DFT results

* a-InGaZnO₄ at a low density of 5.24 g/cm³, O atom (bonded to 2 In and 1 Zn; to 3 In and 1 Zn without the defect; 2.58 Å from the defect) at an O vacancy (charge +2; the missing O was bonded to 2 In and 2 Zn; nearest metals Zn at 2.3 Å, In at 2.5 Å, Zn at 3.1 Å, Ga at 3.3 Å and In at 3.3 Å): r2SCAN (remark: not checked against measurements; a learned potential made the glass; without the cell's charged background, about 0.2 eV higher per unit of positive charge; with the core hole its sign may differ) O 1s XPS binding energy shift (initial-state approximation) referenced to the mean of all O sites in the defect-free film 0.24 eV, initial-state ΔBE(O 1s) vs. the same atom without the defect 0.24 eV